Formula  System  Method  Shortest Si–Ni interatomic distance involving the solute [Å]  Shortest Si–Al interatomic distance involving the solute [Å]  Silicon solute atomic volume from Voronoi analysis [Å^3]
substitutional Si at the Ni site of the Σ5 (310)[001] symmetric tilt grain boundary in CsCl-type NiAl  most stable site, one solute atom per 0.78 nm²  r2SCAN  2.16  2.37  12.5